Simulation summary

formula & space group & method & result \\
\hline
Cu$_{3}$Ir$_{2}$ & R$\bar{3}$m, no. 166 & r2SCAN meta-GGA & ω$_{p}$ 6.34 eV; r.m.s. Fermi speed 5.87 ×10⁵ m/s; product of resistivity and mean free path 7.82 ×10⁻¹⁶ Ω m²; smallest intraband plasma frequency 5.69 eV; ω$_{p}$,max 6.64 eV; resistivity scaling figure of merit ρλ for the best axis 6.93 ×10⁻¹⁶ Ω m² \\
Lu$_{2}$Ba$_{2}$O$_{5}$ & P4/mmm, no. 123 & r2SCAN meta-GGA & in-plane (ab) electron effective mass 0.76 mₑ; electron m* (∥ c) 0.64 mₑ \\
NiCuSbS$_{4}$ & Imma, no. 74 & r2SCAN meta-GGA & absolute value of the nuclear quadrupole coupling constant of nickel 8.94 MHz; highest-frequency Ni NQR line 4.49 MHz; electric field gradient (EFG) V$_{zz}$ at antimony nuclei -9.64 ×10²¹ V/m²; asymmetry parameter η of the Sb EFG tensor 0.24; absolute value of the nuclear quadrupole coupling constant of antimony 127 MHz; highest-frequency Sb NQR line 37.6 MHz \\
Bi$_{2}$CuFr$_{5}$ & R$\bar{3}$m, no. 166 & r²SCAN+rVV10 & E$_{form}$ -0.38 eV per atom \\